Calculations on TiBe (space group Pm$\bar{3}$m, cubic) with PBEsol yield a bulk elastic modulus of 132 GPa.